Within PBEsol, randomly placed Ag atoms on Mo sites in Mo [Im-3m] (3.0 per 100 lattice sites) is found to have a typical Ag–Ag NN distance of 5.31 Å, a typical nearest-neighbor distance from Ag to Mo of 2.76 Å and a typical Mo–Mo NN distance of 2.68 Å.